r2SCAN with spin-orbit coupling, self-consistent run on FeTe (iron monotelluride) (P63/mmc) finished: magnetic anisotropy constant K (r²SCAN, self-consistent) = 0.94 MJ/m³, self-consistent r2SCAN magnetic anisotropy energy per magnetic atom = 0.247 meV
r²SCAN run on BeScON (Pca21) finished: rigidity modulus = 123 GPa, elastic modulus = 304 GPa
r²SCAN run on MnCo3Ga4 (P4/mmm) finished: heat of formation = -0.18 eV per atom
r2SCAN+rVV10 run on Au3SbSe4 (P2/c) finished: heat of formation = 0.02 eV per atom
r²SCAN run on SrTiF6 (strontium hexafluorotitanate) (I4/m) finished: heat of formation = -3.91 eV per atom
HSE06 run on AlB4O7(OH) (Pmmn) finished: computed band-gap energy = 7.35 eV
r²SCAN run on Li2LaV2O6 (P4/mmm) finished: incompressibility = 182 GPa
HSE06 fit to orders run on Li3MnO2F2 (Cc), transition: Néel finished: mean-field T_N from exchange constants fitted to magnetic orderings in HSE06 = 256 K, paramagnetic Curie temperature θ_p by energy-mapping analysis with HSE06 = 78 K, spin-wave bandwidth (HSE06, total-energy mapping) = 54 meV, magnon velocity from HSE06 energy mapping = 7.5 km/s